DFT results

NiPtCuGa [Pmmm, orthorhombic] | r²SCAN | Fermi-level DOS projected onto Ni 3d orbitals (per eV per Ni atom) 0.48 | Fermi-level DOS projected onto Pt 5d orbitals (per eV per Pt atom) 0.19 | Fermi-level DOS projected onto Cu 3d orbitals (per eV per Cu atom) 0.081 | Fermi-level DOS projected onto Ga 4s orbitals (per eV per Ga atom) 0.086 | Fermi-level DOS projected onto Ga 4p orbitals (per eV per Ga atom) 0.17
Cs₄SrCd₃F₁₂ [Im3̄m, cubic] | r²SCAN | energy separation ΔE to the next valence band 0.38 eV
TiIrAu [Cmcm, orthorhombic] | r²SCAN | nearest-neighbour Ti–Ir distance 2.64 angstrom | first-neighbor distance r(Au–Au) 2.74 angstrom
PtAuZn₄ [C2/m, monoclinic] | r²SCAN | ΔEf -0.32 eV per atom
Y₅CuZn₄ [P4/mmm, tetragonal] | r²SCAN | L* 74 | CIE 1976 a* coordinate 0.00 | yellowness (b*) 2 | chroma C* 2
SrSn₅Se₆ [C2/m, monoclinic] | r2SCAN+rVV10 | stiffness matrix element C11 90.2 GPa | stiffness matrix element C12 23.9 GPa | stiffness matrix element C13 41.9 GPa | stiffness matrix element C22 88.1 GPa | stiffness matrix element C23 40.3 GPa | stiffness matrix element C33 76.1 GPa
C₈H₂₀Cl₅Hg₂N [P1̄, triclinic] | r2SCAN+rVV10 | ΔEf -0.34 eV per atom
MgHfZrIn [P4/nmm, tetragonal] | r²SCAN | N(EF) 0.67 per eV per atom